Formula & System & Method & Remark & Result \\
\hline
reaction Ru(cymene)(tmm)* → Ru(cymene)* + tmm* on Ru(0001) precovered with 5.0 O per nm² & 1.59 nm² cell, cymene: p-cymene, tmm: trimethylenemethane & harmonic transition-state theory on RPBE//rev-vdW-DF2 & the path may rise further; only an estimate, as no saddle converged; may be too fast, as any rise to the separated fragments isn't counted; the reactant is unbound in this method, so this means little & log10(k_f/s⁻¹) at 200 °C 7.3; log10(k_f/s⁻¹) at 300 °C 8.4; log10(k_f/s⁻¹) at 400 °C 9.1 \\
CCHCCCHCHCC(ads) → CCCHCHCC(ads) + CHC(ads) on Rh(100) & - & harmonic transition-state theory on r2SCAN+rVV10//rev-vdW-DF2 & the same calculation in rev-vdW-DF2 missed its lab check on barriers; the barrier may be too low, as DFT didn't follow the whole path & log10(k_f/s⁻¹) at 200 °C 3.0; log10(k_f/s⁻¹) at 300 °C 4.9; log10(k_f/s⁻¹) at 400 °C 6.2; log10 of the backward rate constant in site⁻¹ s⁻¹ at 300 °C and unit coverages -1.3 \\
CH3CH2I* → C2H5* + I* on Mo(110) precovered with 5.3 Br/nm² & 1.12 nm² cell & harmonic transition-state theory on rev-vdW-DF2 & this method missed its lab check on clean surfaces' barriers; the layer rearranges into a higher form than its reference, and a lower one may exist & log10(k_f/s⁻¹) at 200 °C 8.7; log10(k_f/s⁻¹) at 300 °C 9.5; log10(k_f/s⁻¹) at 400 °C 10.0; log10 of the backward rate constant in site⁻¹ s⁻¹ at 300 °C and unit coverages -1.1 \\
reaction Ni(acac)2* → Ni(acac)* + acac* on Al-terminated Ni2Al3(10-11) & acac: acetylacetonate & harmonic transition-state theory on rev-vdW-DF2 & this method missed its lab check on barriers & log10(k_f/s⁻¹) at 200 °C 10.7; log10(k_f/s⁻¹) at 300 °C 11.0; log10(k_f/s⁻¹) at 400 °C 11.2; log10 of the backward rate constant in site⁻¹ s⁻¹ at 300 °C and unit coverages -0.4; log10 of the reaction probability per gas-surface collision at 300 °C 0.0 \\
the reaction CH2CH* + O* → C2H2* + OH* on Ir(100) & - & harmonic transition-state theory on rev-vdW-DF2 & this method missed its lab check on barriers & common logarithm of the rate constant of the forward reaction in s⁻¹ per site, at 200 °C and unit coverages 3.2; common logarithm of the rate constant of the forward reaction in s⁻¹ per site, at 300 °C and unit coverages 4.9; common logarithm of the rate constant of the forward reaction in s⁻¹ per site, at 400 °C and unit coverages 6.2; log10 of the backward rate constant in site⁻¹ s⁻¹ at 300 °C and unit coverages -1.2 \\
the reaction cyclo[CCHCHCHCH]* → CHCHCHCHC* on Si/Ti-terminated C54-TiSi2(131) (axes a < b < c) & - & harmonic transition-state theory on r2SCAN+rVV10//rev-vdW-DF2 & the same calculation in rev-vdW-DF2 missed its lab check on barriers & log10(k_f/s⁻¹) at 200 °C -4.2; log10(k_f/s⁻¹) at 300 °C -1.1; log10(k_f/s⁻¹) at 400 °C 1.1; log10(k_rev/s⁻¹) at 300 °C 2.1 \\
reaction Al(EtCp)Cl2* → AlCl2* + (EtCp)* on Al/Ru-terminated RuAl(110) & - & harmonic transition-state theory on optB88-vdW//rev-vdW-DF2 & the same calculation in rev-vdW-DF2 missed its lab check on barriers; an adsorbate's ring lies on the surface, and has nearly left its metal & log10(k_f/s⁻¹) at 200 °C 9.5; log10(k_f/s⁻¹) at 300 °C 10.2; log10(k_f/s⁻¹) at 400 °C 10.7 \\
cleavage of one I atom from adsorbed ScI2 to form ScI* and I* on the Sc/Si termination of ScSi(010) (axes chosen so that c < a < b) & - & harmonic transition-state theory on optB88-vdW//rev-vdW-DF2 & the same calculation in rev-vdW-DF2 missed its lab check on barriers & log10(k_f/s⁻¹) at 200 °C 2.5; log10(k_f/s⁻¹) at 300 °C 4.2; log10(k_f/s⁻¹) at 400 °C 5.4; log10 of the backward rate constant in site⁻¹ s⁻¹ at 300 °C and unit coverages 9.5 \\
Mo(CO)6* → Mo(CO)5* + CO* on silicon-terminated tetragonal MoSi2(112) with 4.8 preadsorbed H/nm² & 1.65 nm² cell & harmonic transition-state theory on RPBE//rev-vdW-DF2 & may be too fast, as any rise to the separated fragments isn't counted; the reactant is unbound in this method, so this means little & log10(k_f/s⁻¹) at 200 °C -5.2; log10(k_f/s⁻¹) at 300 °C -2.4; log10(k_f/s⁻¹) at 400 °C -0.4 \\